Mo [Im-3m, #229], Cl-S complex formed by replacing two Mo atoms with one Cl and one S, 108-atom host supercell / DFT (r2SCAN) (remark: not checked against measurements; the two sharing one site, which wasn't tried, may be lower; only an order of magnitude, with no vibrational entropy) / log10 of the equilibrium association constant K = [XY]/([X][Y]) in dilute solution at 100 °C (pair and free-solute concentrations per host atom) 12.8 / log10 of the equilibrium association constant K = [XY]/([X][Y]) in dilute solution at 400 °C (pair and free-solute concentrations per host atom) 7.0
RuTi [Pm-3m], interstitial O, most stable site, O next to 2 Ru and 4 Ti / DFT (r2SCAN) / minimum O-Ru distance 1.94 Å / minimum O-Ti distance 2.12 Å / separation of the oxygen atom from the closest ideal O-neighboring ruthenium lattice site 1.53 Å